Simulation summary

CaCo12B6 [R-3m] by r2SCAN => number of electrons in occupied 3d states per Co atom 7.8, occupied Co 3d band center relative to the Fermi level -2.29 eV, number of electrons in occupied 2p states per B atom 2.7, occupied B 2p band center relative to the Fermi level -4.32 eV
Cu2Cr3GeS8 [R-3m] by r2SCAN => number of electrons in occupied 4p states per Ge atom 2.1, number of electrons in occupied 3p states per S atom 4.7, occupied S 3p band center relative to the Fermi level -3.31 eV